Calculated properties

Formula  Symmetry  Functional  Atomic volume [A^3/atom]
ordered Rb1.5Li1.5As  R-3m, no. 166  r2SCAN+rVV10  30.4
Y2Ni2In  Cmmm, no. 65  r2SCAN+rVV10  20.1